First-principles data

| formula | symmetry | method | result |
|---|---|---|---|
| TaTi2B6 | P6/mmm | r2SCAN | average Ti Bader charge 1.52 e; average Ta Bader charge 1.55 e; average B Bader charge -0.76 e |
| Ba3Mg2Ag2Au4 | P-3m1 | r2SCAN | average Ba Bader charge 1.31 e; average Mg Bader charge 1.36 e; average Ag Bader charge -0.39 e; average Au Bader charge -1.47 e |